First-principles data

DFT (PBEsol) predicts that BaPbTiSnO6 [P42/mmc] has an energy relative to the F-43m order of 1.790 meV/atom.
PET-OMat-S (machine-learned potential) gives tetragonal lithium zinc nitride [P4/nmm] an energy relative to the F-43m order of 92.47 meV/atom.